wurtzite aluminium nitride, (Ti_{Al}–H_{i}) defect complex, charge +1, spin 1/2, about Cs symmetry, nucleus: Al with 4 N at 1.86 to 1.98 Å and 1 H at 2.08 Å, 3.07 Å from the atom with the most spin by HSE06 hybrid DFT (remark: this charge is never the stable one; the isotropic part lacks core polarization) → aluminum-27 A-tensor principal value closest to zero 6.86 MHz, principal ²⁷Al hyperfine coupling of second-largest magnitude 7.57 MHz, largest-magnitude principal component of A(²⁷Al) 8.69 MHz
reaction Ru(Me-amd)2(CO)2* → Ru(Me-amd)(CO)2* + Me-amd* on Ru(10-15) precovered with 5.9 CO per nm², 1.69 nm² cell, Me-amd: N,N'-dimethylacetamidinate by rev-vdW-DF2 → TS Ru···N distance (bond cleavage) 2.67 Å, rigid-slab imaginary frequency at the first-order saddle point, given as a positive number 66 cm^-1, q_Bader(ads) at the TS -0.58 e, zero-point energy correction to the forward activation energy 0.00 eV
transition state of the gas-phase ligand exchange Ti(N(CH3)2)3Cp + AlCl3 → Ti(N(CH3)2)2CpCl + Al(N(CH3)2)Cl2, singlet path by ωB97X-D3(BJ) → Al-N distance (forming bond) 1.82 Å, Al–N Mayer bond order (forming bond) 0.94
atomic C on the Ni-terminated δ-Ni2Si(100) surface, axes b < a < c, 1.9 C atoms/nm², most stable site by BEEF-vdW on rescaled rev-vdW-DF2 geometries (remark: the same calculation in rev-vdW-DF2 missed its lab check on pure metals; the clean slab may be magnetic) → energy change for decomposition of gaseous CH4 into adsorbed C and 2 H2(g) (negative if energy is released) 2.63 eV
clean Al(100) surface after uptake of 6.3 Br atoms/nm², 1.27 nm² cell by r2SCAN+rVV10 (remark: a rebuilt layer, which a real surface needn't reach; from a provisional projection) → pre-modification mean ICOHP of intact back bonds to Al for lifted surface Al coordinated by 1 added Br -2.58 eV, ⟨ICOHP⟩ of intact backbonds to Al after modification (lifted surface Al bound to 1 added Br) -2.70 eV
wurtzite gallium mononitride in P63mc, No. 186, Hg_{Ga} defect, charge +1, spin 1, about Cs symmetry, nucleus: Ga with 4 N at 1.93 to 1.97 Å, 1.97 Å from the atom with the most spin by r2SCAN on HSE06 geometries → ⁶⁹Ga quadrupole coupling constant 12.4 MHz, ∫(ρ↑ − ρ↓) dV over the atom's Voronoi cell -0.002 electrons
amorphous Ga-Zn oxide (Ga:Zn = 1:5), Zn atom (bonded to 3 O and 1 H; to 4 O without the defect; 1.90 Å from the defect) at an O vacancy holding two H (charge +2; as one H on metal and a hydroxyl; the missing O was bonded to 2 Ga and 1 Zn; nearest metals Ga at 1.7 Å, Zn at 2.0 Å, Ga at 2.9 Å, Zn at 3.0 Å and Ga at 3.3 Å) by r2SCAN meta-GGA (remark: not checked against measurements; a learned potential made the glass; without the cell's charged background, about 0.2 eV higher per unit of positive charge; with the core hole its sign may differ) → Zn 1s binding energy shift without final-state effects, relative to the Zn average in the defect-free film 0.92 eV, initial-state Zn 1s core-level binding energy shift relative to the same atom in the defect-free structure 0.72 eV
polar orthorhombic (Pca21) HfO2 with N on 1.56% of the anion sites and H on 1.56% of the anion sites, stress-free, Hf32O62NH cell, uniform polarization reversal through the tetragonal structure by r2SCAN+rVV10 (remark: not checked against measurements) → ferroelectric switching barrier 81.3 meV per formula unit, energy difference between the reversed and initial states at fixed dopant positions 3.4 meV per formula unit, P_s = ΔP/2 along the c axis 52.8 μC/cm²
AlP (aluminum monophosphide) in F-43m, No. 216, F_i at the P-terminated core of the 30° Shockley partial, Burgers vector 1/6⟨112⟩, line along ⟨110⟩, glide plane (111), core structure: glide set, with its core atoms paired along the line, one defect per 15.5 Å of line by dielectric-dependent r2SCAN hybrid on r2SCAN geometries (remark: the same calculation in r2SCAN missed its lab check in Si; includes the potential of a charged line, which depends on the cell) → binding energy to the dislocation in charge state -1 (positive = attractive) 1.39 eV
gas-phase formation of WBrCl4 and HCl from WCl5 and HBr by protonolysis by transition-state theory with Eckart tunneling on CCSD(T)//ωB97X-D3(BJ) (remark: the same calculation in ωB97M-V missed its lab check on rates; strong spin-orbit coupling is left out; its basis overbinds saddles with such heavy atoms, so the barrier is probably too low) → log10 of the bimolecular rate constant in cm³/(molecule·s) at 100 °C (high-pressure limit) -14.8, log10 of the bimolecular rate constant in cm³/(molecule·s) at 200 °C (high-pressure limit) -14.4, log10 of the bimolecular rate constant in cm³/(molecule·s) at 300 °C (high-pressure limit) -14.1, log10 of the bimolecular rate constant in cm³/(molecule·s) at 400 °C (high-pressure limit) -13.9
amorphous In-Ga-Zn-O (In:Ga:Zn = 1:1:2), O atom (bonded to 1 In, 1 Ga and 2 Zn; 2.87 Å from the defect) at an O vacancy (charge 0; the missing O was bonded to 2 In and 2 Zn; nearest metals Zn at 1.6 Å, In at 1.9 Å, In at 2.4 Å, Zn at 2.6 Å and Ga at 3.3 Å) by LAK on r2SCAN geometries (remark: such values missed their lab check; a learned potential made the glass) → ¹⁷O QCC (C_Q) -1.70 MHz
HfSiO4 in I41/amd, B on Si's site next to Y on Hf's site, charge 0, Cs symmetry, local vibrational mode: the highest of 3 by RPBE at r2SCAN's lattice (remark: its lab check passed, but had no case like this) → mode frequency (harmonic) 1210 cm^-1